monoclinic SeOClF (P21, monoclinic)
functional: r2SCAN+D4
E_form: -1.01 eV per atom

monoclinic Na2VO2F (C2/m, monoclinic)
functional: r2SCAN+U
E_form: -2.54 eV per atom

tetragonal CsNi2Ge2 (cesium nickel germanide) (I4/mmm, tetragonal)
functional: DFT-r2SCAN
E_form: -0.16 eV per atom

tetragonal intermetallic FeAl (P4/mmm, tetragonal)
functional: DFT-r2SCAN
E_form: -0.20 eV per atom
observed: FeAl (Pm-3m): formation enthalpy -51.04 kJ/mol (298 K)

orthorhombic CaTi2O5 (calcium titanium oxide) (Cmcm, orthorhombic)
functional: DFT-r2SCAN
E_form: -3.38 eV per atom

CaTb3Sc4Te8 (R-3m)
functional: DFT-r2SCAN
E_form: -1.44 eV per atom

monoclinic MoRe3O8 (molybdenum rhenium oxide) (P2, monoclinic)
functional: DFT-PBEsol
E_form: -1.70 eV per atom

Pb3Sb4O9 (R3c)
functional: DFT-r2SCAN
E_form: -1.31 eV per atom

tetragonal ordered Hg0.4Cd0.4Zn0.2Te (I-4m2, tetragonal)
functional: r2SCAN+rVV10
E_form: -0.37 eV per atom

cubic intermetallic LiScAl2 (F-43m, cubic)
functional: r2SCAN+rVV10
E_form: -0.20 eV per atom

monoclinic VP4 (vanadium phosphide) (C2/c, monoclinic)
functional: DFT-r2SCAN
E_form: -0.45 eV per atom

rhombohedral MgSb2Te4 (R-3m, rhombohedral)
functional: vdW-DF-cx
E_form: -0.31 eV per atom

Sc5As4Se (I4/m)
functional: DFT-r2SCAN
E_form: -1.69 eV per atom

Ga3Al5O12 (Cm)
functional: DFT-HSE06
E_form: -2.67 eV per atom

cubic intermetallic HfMo (Pm-3m, cubic)
functional: DFT-r2SCAN
E_form: 0.05 eV per atom

rhombohedral BeHfN2 (beryllium hafnium nitride) (R-3m, rhombohedral)
functional: DFT-r2SCAN
E_form: -1.47 eV per atom

LiSc2Ag (F-43m)
functional: DFT-r2SCAN
E_form: 0.08 eV per atom

monoclinic ScSe2 (scandium selenide) (C2/m, monoclinic)
functional: r2SCAN+rVV10
E_form: -1.59 eV per atom

hexagonal LiInSi (lithium indium silicide) (P63mc, hexagonal)
functional: r2SCAN+rVV10
E_form: -0.15 eV per atom

Ag3Zn5Al3 (P3m1)
functional: DFT-r2SCAN
E_form: -0.02 eV per atom

rhombohedral AgCrS2 (silver chromium sulfide) (R3m, rhombohedral)
functional: DFT-r2SCAN
E_form: -0.73 eV per atom

monoclinic ordered CdSb0.75As0.25 (P21, monoclinic)
functional: r2SCAN+rVV10
E_form: -0.09 eV per atom

tetragonal Y2S3 (yttrium sulfide) (P-4m2, tetragonal)
functional: DFT-r2SCAN
E_form: -2.36 eV per atom
observed: Y2S3 (P21/m): formation enthalpy -1180 kJ/mol (298 K)

trigonal Cu6Pd4Po4Te7 (P-3m1, trigonal)
functional: DFT-r2SCAN
E_form: -0.07 eV per atom